Sc3TiN4 (space group Cmmm, no. 65), Ti_Sc× center (site 1 of 2), 32 atoms per supercell by DFT-PBEsol => N(E) within ~0.4 eV of E_F 0.213 states/eV per atom
Mg5Pd2Cu (space group Pbam, no. 55) by HISS => N(E) within ~0.4 eV of E_F 0.271 states/eV per atom